The point defect B$_\text{Te}$ in rhombohedral Bi$_{2}$Te$_{3}$ (site 6c, coordination 3 Bi + 2 Te, d$_{mean}$ = 3.36 Å) was studied in HSE, where its nearest-neighbour B–Te distance, charge state +5 equals 2.16 Å and its distance of the B atom from the lattice site, charge +5 equals 4.19 Å.